When I₆K₂TlY [R3, No. 146] is calculated with r²SCAN, the cell length a is 8.613 Å, the unit-cell parameter c is 22.19 Å, the mass density is 3.959 g/cm3 and the average nearest-neighbour interatomic distance is 3.178 Å.
When NbS₆Ta₂W [R3, No. 146] is calculated with PET-OMAD-S (machine-learned potential), the Hill shear modulus is 79.62 GPa, the Young's modulus E in the Hill approximation is 202.0 GPa, the elastic tensor component C11 is 199.2 GPa, the elastic tensor component C12 is 93.91 GPa, the elastic tensor component C13 is 116.2 GPa and the elastic tensor component C33 is 287.9 GPa.
When Ba₂Cu [C2/m, No. 12] is calculated with HSE06, the average volume per atom is 41.9 Å³ per atom.
We ran HSE06+D3 on F [R3̄m, No. 166] and found that its calculated smallest valence-to-conduction band gap at the same k-point is 6.100 eV.